Simulation summary

LAK on r²SCAN geometries run on amorphous oxide with a metal composition of In:Ga:Zn = 1:4:1, O atom (bonded to 3 Ga; 3.88 Å from the defect) at an O vacancy (charge +2; the missing O was bonded to 1 In and 2 Ga; nearest metals Ga at 2.4 Å, In at 2.5 Å, Ga at 2.9 Å, Ga at 2.9 Å and Ga at 3.3 Å) (remark: such values missed their lab check; a learned potential made the glass) finished: ¹⁷O NMR quadrupolar coupling parameter C_Q = 4.73 MHz